r2SCAN run on Li2Ta4O11 in #167 finished: computed energy band gap = 3.97 eV